{"compound": "Ni3Ti", "space_group": "No. 194", "method": "DFT-LDA", "remark": "doubtful: it includes the strain energy of another functional's geometry", "mixing enthalpy (reference states: Ti and Ni, both in space group P63/mmc) [meV/atom]": -554.6}